Computed values

Sc3Sb2S (P-3m1, no. 164) was studied in r2SCAN+rVV10, where its calculated bandgap energy equals 0.0 eV.